Simulation summary

## a single Zr adatom at a B step (with a triangular microfacet) of Al(111)
transition-state theory on RPBE with r2SCAN+rVV10's prefactor results
remark: the same calculation in r2SCAN+rVV10 missed its lab check on barriers; the adatom is metastable, as it's lower once it enters or rearranges the surface; the prefactor is assumed, and may be tenfold off; only a scale, as the barrier is under 3 kT
Γex per path for step descent at 25 °C: 1.5e+12 s⁻¹
Γex per path for step descent at 100 °C: 1.6e+12 s⁻¹
Γex per path for step descent at 250 °C: 1.7e+12 s⁻¹
Γex per path for step descent at 400 °C: 1.8e+12 s⁻¹

## single Ru adatom at a square-microfaceted A step of Ru(0001) whose edge has Sb in every third site
transition-state theory on RPBE with PBEsol's prefactor results
remark: the same calculation in r2SCAN+rVV10 missed its lab check on barriers; the adatom is metastable, as it's lower once it enters or rearranges the surface; functionals disagree on its spin; the added element's arrangement is assumed; the prefactor is assumed, and may be tenfold off
Γex per path for step descent at 25 °C: 87000 s⁻¹
Γex per path for step descent at 100 °C: 2.9e+06 s⁻¹
Γex per path for step descent at 250 °C: 1.6e+08 s⁻¹
Γex per path for step descent at 400 °C: 1.4e+09 s⁻¹

## Ta/Rh(100), single adatom at a close-packed step
transition-state theory on RPBE with PBEsol's prefactor results
remark: the same calculation in r2SCAN+rVV10 missed its lab check on barriers; the prefactor is assumed, and may be tenfold off
Γex per path for step descent at 25 °C: 76 s⁻¹
Γex per path for step descent at 100 °C: 9500 s⁻¹
Γex per path for step descent at 250 °C: 2.3e+06 s⁻¹
Γex per path for step descent at 400 °C: 4.9e+07 s⁻¹

## Fe/Au(100), single adatom at a close-packed step
transition-state theory on r2SCAN+rVV10 results
remark: this method missed its lab check on barriers; the prefactor is assumed, and may be tenfold off
Γex per path for step descent at 25 °C: 1.6e+08 s⁻¹
Γex per path for step descent at 100 °C: 1.2e+09 s⁻¹
Γex per path for step descent at 250 °C: 1.3e+10 s⁻¹
Γex per path for step descent at 400 °C: 5e+10 s⁻¹

## Nb/Cu(100), single adatom at a close-packed step
transition-state theory on RPBE with r2SCAN+rVV10's prefactor results
remark: the same calculation in r2SCAN+rVV10 missed its lab check on barriers; the adatom is metastable, as it's lower once it enters or rearranges the surface; functionals disagree on its spin; the prefactor is assumed, and may be tenfold off
Γex per path for step descent at 25 °C: 3.7e+07 s⁻¹
Γex per path for step descent at 100 °C: 3.6e+08 s⁻¹
Γex per path for step descent at 250 °C: 4.8e+09 s⁻¹
Γex per path for step descent at 400 °C: 2e+10 s⁻¹

## Zr/Ir(100), single adatom at a close-packed step
transition-state theory on r2SCAN+rVV10 results
remark: this method missed its lab check on barriers; the prefactor is assumed, and may be tenfold off
Γex per path for step descent at 25 °C: 6.5e-14 s⁻¹
Γex per path for step descent at 100 °C: 9.1e-09 s⁻¹
Γex per path for step descent at 250 °C: 0.0066 s⁻¹
Γex per path for step descent at 400 °C: 12 s⁻¹

## a single Zn adatom at an A step (with a square microfacet) of Ni(111)
transition-state theory on RPBE results
remark: the same calculation in r2SCAN+rVV10 missed its lab check on barriers; the prefactor is assumed, and may be tenfold off
Γex per path for step descent at 25 °C: 150 s⁻¹
Γex per path for step descent at 100 °C: 15000 s⁻¹
Γex per path for step descent at 250 °C: 3e+06 s⁻¹
Γex per path for step descent at 400 °C: 5.5e+07 s⁻¹

## a single Hf adatom at an A step (with a square microfacet) of Pt(111)
transition-state theory on r2SCAN+rVV10 with PBEsol's prefactor results
remark: this method missed its lab check on barriers; the adatom is metastable, as it's lower once it enters or rearranges the surface; the slab's magnetism may be an artefact; the prefactor is assumed, and may be tenfold off; only a scale, as the barrier is under 3 kT
Γex per path for step descent at 25 °C: 6.8e+11 s⁻¹
Γex per path for step descent at 100 °C: 8.7e+11 s⁻¹
Γex per path for step descent at 250 °C: 1.2e+12 s⁻¹
Γex per path for step descent at 400 °C: 1.3e+12 s⁻¹